| compound | symmetry | system | theory | remark | result |
|---|---|---|---|---|---|
| on Ru(10-11), the step SiH3OC(CH3)(CHC(CH3)(O))(a) → acac(a) + SiH3(a) | - | acac: acetylacetonate | r²SCAN+rVV10//rev-vdW-DF2 | the same calculation in rev-vdW-DF2 missed its lab check; a lower, chelated state may have been missed; the path may rise further; it probably has a faster way to split; only an estimate, as no saddle converged | activation barrier from the adsorbed reactant 0.07 eV |
| dissociation of Ni(cyclo[CCHCHCHCH])(NO)* into Ni(NO)* and cyclo[CCHCHCHCH]* on the Al-terminated NiAl(100) surface | - | - | harmonic transition-state theory on rev-vdW-DF2 | this method missed its lab check on barriers; an adsorbate's ring lies on the surface, and has nearly left its metal; a lower path, on which other bonds change too, may exist | log10 of the forward rate constant in s⁻¹ (200 °C) 4.4; log10 of the forward rate constant in s⁻¹ (300 °C) 5.9; log10 of the forward rate constant in s⁻¹ (400 °C) 7.0 |
| ferroelectric o-phase (Pca21) ZrO2 (111) layer between two grounded Ru (0001) contacts | - | 6 cation planes thick, hcp Ru strained to fit the film, abrupt single-domain model, polarization counted from cubic fluorite, polarized from bottom to top, with one O vacancy just above cation plane 4 from the bottom (by its place in the cubic fluorite), on a site that is threefold in the bulk, one per 46 Å², neutral cell | PBEsol with a finer k-mesh on r²SCAN+rVV10 geometries | not checked against measurements; an energy is sensitive to spin | vacancy formation energy (relative to O2 at 0 K, uncorrected) 5.89 eV |
| amorphous In-Ga-Zn oxide (In:Ga:Zn = 1:4:1) | - | O atom (bonded to 1 In and 2 Ga; 3.56 Å from the defect) at interstitial H (charge +1; as a hydroxyl; nearest metals Ga at 2.4 Å, Zn at 2.5 Å, Ga at 3.1 Å, Ga at 3.2 Å and Ga at 3.3 Å) | r²SCAN | such values missed their lab check; a learned potential made the glass; includes a lasting rearrangement of the glass | quadrupole coupling C_Q of ¹⁷O 5.83 MHz; field-gradient asymmetry η 0.50 |
| the reaction CH3OH* → CH2OH* + H* on Mo(110) precovered with 2.3 acac per nm² | - | 1.75 nm² cell, acac: acetylacetonate | r²SCAN+rVV10//rev-vdW-DF2 | the same calculation in rev-vdW-DF2 missed its lab check on clean surfaces' barriers; the layer has a lower arrangement that the search missed; the barrier may be too high, as the path starts above the reactants' lowest state; the clean surface's cell may differ in width | energy of the transition state less that on the clean surface, both relative to the gas 0.29 eV |
| β-Si3N4(0001) surface with 6.0 OH/nm² and 6.0 NH/nm² | - | ordered monolayer of the silanetriol C11H24O3Si (O-H* + R-Si(OH)3 → O-Si(OH)2R* + H2O, R = undec-10-enyl), coverage 4 molecules nm⁻², 2 per surface cell | rev-vdW-DF2 | not checked against measurements; the silanes aren't cross-linked; the uncoated surface has a lower, rebuilt form | reaction energy per molecule (from the uncoated surface and the gas, negative if favourable) -1.05 eV; reaction energy per area (from the uncoated surface and the gas, negative if favourable) -4.2 eV/nm² |
| Ta | Im-3m | interstitial Cl at the 1/2⟨111⟩ 71° mixed dislocation, Burgers vector 1/2⟨111⟩, line along ⟨111⟩, glide plane (110), one defect per 8.5 Å of line | GGA-PBEsol | the same calculation in r2SCAN missed its lab check | binding energy to the dislocation (positive if they attract) 1.50 eV |
| monoclinic ZrO2 | P21/c | C on O's site next to N on O's site, charge 0, spin 1/2, on the O site with 4 Zr at a mean 2.21 Å and the O site with 3 Zr at a mean 2.09 Å, about C1 symmetry, nucleus: O with 3 Zr at 2.06 to 2.14 Å, 4.95 Å from the atom with the most spin | HSE | this charge is never the stable one | isotropic ¹⁷O hyperfine coupling a -10.7 MHz; axial ¹⁷O hyperfine coupling b (A∥ = a + 2b) -1.56 MHz; quadrupole coupling eQVzz/h of ¹⁷O -0.94 MHz; field-gradient asymmetry η 0.28; net spin on the atom (in its Voronoi cell) 0.010 electrons; net s spin on the atom (in its PAW sphere) 0.001 electrons |
| the aqueous cleavage of the Zr-O bond of Zr(OSiH3)2(OH)-OSiH3 (a cluster model of a silicate of Zr) by HF with H3O⁺ | - | 3 further explicit waters, etchant at 1 mol/L, its parts already together, a path on which the metal first binds the new group | ωB97M-V/C-PCM//B3LYP-D4 | this method missed its lab check; the metal has fewer neighbors than in many solids, so may react far more easily than its film; the metal may hold too few waters; ωB97M-V's barriers on metals are below measured ones; forms with a further bridge, which can be much lower, were left out | Gibbs energy barrier at 25 °C (largest rise from the reactants or any minimum reached first) 27.3 kJ/mol; log10 of the Eyring rate per bond in s⁻¹ (25 °C, 1 mol/L of preassociated etchant) 8.0 |
| h-boron nitride | - | B_N center, N↑ − N↓ equivalent to 1 μB at q = +1 and 0 μB at q = 0 | r²SCAN | one vibration describes it poorly; such barriers missed their lab check, and real ones can be far lower | classical capture barrier from the configuration-coordinate curves (hole capture at charge 0) 0.14 eV |
| Si vacancy near the interface of nitrided SiO2 on Si(110) | - | at a depth of 8.4 Å in the Si from interface 1, site bound to 4 Si, Fermi energy at the Si valence band edge, Si as reference state | HISS | one site in one model; not checked against measurements | formation energy (charge +2) 4.24 eV; formation energy (charge +1) 4.31 eV; formation energy (charge 0) 4.71 eV; formation energy (charge -1) 5.66 eV; formation energy (charge -2) 6.84 eV |
| near-interfacial V_O in an amorphous HfO2/Al2O3 bilayer, both layers amorphous | - | 0.9 Å deep in a-HfO2, measured from interface 1 | HSE | one site in one model; a metastable level; the defect moves or rebonds away from this site; a nearby site is lower; a lower state of another sort isn't counted; a lower structure may be missing; this method missed its lab check | transition level above valence band of amorphous HfO2 (+2/+1) 4.93 eV |